DFT results

At the optB88-vdW level, cubic SnP<sub>2</sub> (#205) shows a N(E) within ~0.4 eV of E<sub>F</sub> of 0.250 states/eV per atom.
According to PBEsol, tetragonal Mg<sub>3</sub>PtPd<sub>2</sub> (#123) has an arithmetic mean of the Voigt and Reuss shear moduli of 51.26 GPa, a VRH-averaged elastic modulus E of 133.9 GPa, an elastic constant C<sub>11</sub> of 189.3 GPa, an elastic constant C<sub>12</sub> of 60.90 GPa, an elastic constant C<sub>13</sub> of 101.2 GPa and an elastic constant C<sub>33</sub> of 134.2 GPa.
At the PBEsol level, Li2O (P42/mnm) (+2% biaxial strain in the (001) plane) shows an energy difference ΔE with respect to the unstrained lattice of 2.409 meV per atom and an average in-plane normal stress (+ tensile, − compressive) of 2.526 GPa.
At the r2SCAN level, HfTeH2 (R3m) shows a calculated bandgap energy of 0.56 eV.
At the r2SCAN level, cubic HfTaV<sub>4</sub> (#216) shows a crystal density of 10.07 g/cc, a mean nearest-neighbor separation of 2.685 Å, a lattice parameter along the a axis of 7.189 Å and an average of the 16 shortest interatomic distances from the Ta site of 3.014 Å.
According to PET-MAD-S 1.6 (machine-learned potential), Ca2HgF6 (Immm) (-1.2% biaxial strain in the (001) plane) has an energy difference ΔE with respect to the unstrained lattice of 1.801 meV per atom and an average in-plane normal stress (+ tensile, − compressive) of -1.709 GPa.
At the HSE06 level, CdAlSbSe (R3m) shows a calculated minimum direct band gap of 1.234 eV.
At the PET-MAD-S 1.6 (machine-learned potential) level, cubic Zn<sub>2</sub>HfO<sub>4</sub> (#227) shows a bulk modulus K of 170 GPa.